Simulation summary

Crystal & Case & Method & Remark & Net s spin on the atom (in its PAW sphere) [electrons] & Net p spin on the atom (in its PAW sphere) [electrons] & Net d spin on the atom (in its PAW sphere) [electrons] \\
\hline
amorphous InGaZnO4 (cooled at 270 K/ps) & In atom (neighbours O at 2.07, 2.09, 2.15, 2.26 and 2.27 Å; nearest metal Zn at 3.09 Å; 5.61 Å from the defect) at an O vacancy (charge +1; the missing O was bonded to 2 In and 1 Ga; nearest metals In at 2.0 Å, In at 2.1 Å, Ga at 2.3 Å, Ga at 3.5 Å and In at 3.8 Å) & LAK on r2SCAN geometries & a learned potential made the glass; this form is never the stable one in HSE06 & 0.002 & 0.001 & 0.001 \\